Pt migration along the hcp Ru (10$\bar{1}$2)[1$\bar{2}$10] symmetric tilt GB by RPBE (remark: the same calculation in r2SCAN missed its lab check) => migration barrier of the pair of substitutional Pt and a vacancy on Ru sites (along [1-210]) 2.42 eV, migration barrier of the pair of substitutional Pt and a vacancy on Ru sites (along [10-1-1]) 2.68 eV